We ran LAK on r2SCAN geometries on GaN (P63mc) with Be on 2.78% of the Ga sites (1.2×10²¹ cm⁻³) (periodic array of neutral dopants, at the undoped r2SCAN lattice, no spin-orbit coupling) (remark: not checked against measurements) and found that its free-hole density normalized to the dopant density (p/N<sub>dop</sub>) is 1.